Computed values

When gold incorporated on the nickel sublattice (Au_Ni) in GaNi2La2 in P4/mbm, tetragonal (1/12 substitution) is calculated with vdW-DF-C09, the density of states within about 0.4 eV of the Fermi level is 0.731 states/eV per atom.

We ran r2SCAN on gallium incorporated on the silicon sublattice (Ga_Si) (3-fold site) in NiRhScSi3 in C2/m, monoclinic (1/24 substitution) and found that its density of states within about 0.4 eV of the Fermi level is 0.349 states/eV per atom.

When a neutral O interstitial in Ca2Mg3Zn in R-3m (24-atom cell) is calculated with r2SCAN, the density of states within about 0.4 eV of the Fermi level is 0.538 states/eV per atom.

We ran HSE06 on a neutral Ge-on-Al antisite in La3AgAl3Ge2 in P31m (27-atom cell) and found that its density of states within about 0.4 eV of the Fermi level is 0.325 states/eV per atom.

We ran HSE06 on SnCuAg2S4 in I-4, tetragonal and found that its density of states within about 0.4 eV of the Fermi level is 0.505 states/eV per atom.

When Sc4CSeS2 in I4/mmm, tetragonal is calculated with PBEsol, the density of states within about 0.4 eV of the Fermi level is 0.351 states/eV per atom, the shear modulus (Hill average) is 75.26 GPa, the Young's modulus (Hill average) is 183.7 GPa, the elastic constant C11 is 267.6 GPa, the elastic constant C12 is 31.91 GPa and the elastic constant C13 is 36.37 GPa.

When Si3C2Ge in Pmn21, orthorhombic is calculated with v2-sregTM, the density of states within about 0.4 eV of the Fermi level is 0.111 states/eV per atom.

We ran r2SCAN on Hf2VGe2 in P4/mbm and found that its density of states within about 0.4 eV of the Fermi level is 0.550 states/eV per atom.

When silicon incorporated on the germanium sublattice (Si_Ge) in Ga3Co4Ge in R3, rhombohedral (1/4 substitution) is calculated with r2SCAN, the density of states within about 0.4 eV of the Fermi level is 0.569 states/eV per atom, the spin polarisation near the Fermi level is -48.03 % and the largest spin moment on one atom is 1.176 μB.

When Zr5Ge2Sb in Fmmm, orthorhombic is calculated with HSE06, the density of states within about 0.4 eV of the Fermi level is 0.678 states/eV per atom.

When Pd5Fe4 in I4/mmm, tetragonal is calculated with HISS (remark: doubtful: the cells may be in different spin or electronic states, so their differences needn't come from the stated change), the density of states within about 0.4 eV of the Fermi level is 0.360 states/eV per atom, the spin polarisation near the Fermi level is -42.91 % and the largest spin moment on one atom is 3.449 μB.

We ran r2SCAN-L on neutral yttrium on the palladium site (Y_Pd) (next to 4 Ca and 8 Pd) in Pd6YCa in P4/mmm, tetragonal (periodic cell with 32 atoms) and found that its density of states within about 0.4 eV of the Fermi level is 0.423 states/eV per atom.

We ran r2SCAN+SOC on neutral molybdenum on the hafnium site (Mo_Hf) (9-fold site) in MoTaHf2Si2 in Pmc21, orthorhombic (periodic cell with 24 atoms) and found that its density of states within about 0.4 eV of the Fermi level is 0.347 states/eV per atom.

When zinc incorporated on the copper sublattice (Zn_Cu) (site 2 of 4) in Cu4Ag3 in I4mm, tetragonal (x_Zn = 25%) is calculated with LAK, the density of states within about 0.4 eV of the Fermi level is 0.282 states/eV per atom.

We ran rVV10+U on a neutral oxygen interstitial defect (O_i) in Zn2Ni3Y in Cmmm, orthorhombic (periodic cell with 36 atoms) and found that its density of states within about 0.4 eV of the Fermi level is 0.531 states/eV per atom.

When gallium incorporated on the silicon sublattice (Ga_Si) (next to 3 C) in Ge2SiC in Pm, monoclinic (1/6 substitution) is calculated with LDA, the density of states within about 0.4 eV of the Fermi level is 0.083 states/eV per atom.

When Cu6Ni5Rh in P2/m, monoclinic is calculated with LDA, the density of states within about 0.4 eV of the Fermi level is 1.548 states/eV per atom, the spin polarisation near the Fermi level is -2.88 % and the largest spin moment on one atom is 0.045 μB.

We ran PBEsol on neutral magnesium on the scandium site (Mg_Sc) in Sc6Mg2N in Fm-3m, cubic (periodic cell with 36 atoms) and found that its density of states within about 0.4 eV of the Fermi level is 1.090 states/eV per atom.

When NiB in C2/c, monoclinic is calculated with PBEsol, the density of states within about 0.4 eV of the Fermi level is 0.474 states/eV per atom.

When tungsten incorporated on the ruthenium sublattice (W_Ru) in pyrite-type RuO2 (1/8 substitution) is calculated with AM05, the density of states within about 0.4 eV of the Fermi level is 0.620 states/eV per atom.

We ran MS1 on a neutral Co-on-Zr antisite in MgZrCo2 in Fm-3m (32-atom cell) (remark: doubtful) and found that its density of states within about 0.4 eV of the Fermi level is 0.518 states/eV per atom, its spin polarisation near the Fermi level is -3.78 %, its net spin moment of the cell is 2.64 μB and its largest spin moment on one atom is 1.949 μB.

When cobalt incorporated on the copper sublattice (Co_Cu) (site 2 of 3) in Cu7Ag in Fmmm, orthorhombic (1/28 substitution) is calculated with PBEsol, the density of states within about 0.4 eV of the Fermi level is 0.376 states/eV per atom, the spin polarisation near the Fermi level is -17.42 % and the largest spin moment on one atom is 1.016 μB.

We ran HSE06 on Au2RhSr8 in C2/m, monoclinic and found that its density of states within about 0.4 eV of the Fermi level is 0.574 states/eV per atom.

We ran r2SCAN+rVV10 on indium incorporated on the zinc sublattice (In_Zn) in ZnCo3Sc4 in P4/mmm, tetragonal (1/4 substitution) and found that its density of states within about 0.4 eV of the Fermi level is 0.502 states/eV per atom, its spin polarisation near the Fermi level is 15.77 %, its net spin moment of the cell is 3.906 μB and its largest spin moment on one atom is 1.291 μB.